Q: What does BEEF-vdW give for Ga_Mn in MnCo2Al (Fm-3m) (1 out of 8)?
A: The density of states within about 0.4 eV of the Fermi energy is 0.736 states/eV per atom, the spin polarization ratio near the Fermi energy is 47.61 %, the total magnetic moment per cell is 28.49 μ_B and the largest single-site spin moment (m_max) is 2.739 μ_B.